* HgB$_{2}$O$_{4}$ in P2$_{1}$/c, monoclinic: r2SCAN+rVV10 theoretical density 5.69 g/cm3, signed distance to the hull of all other phases (positive above) 44 meV per atom, E$_{coh}$ per atom 5.49 eV/atom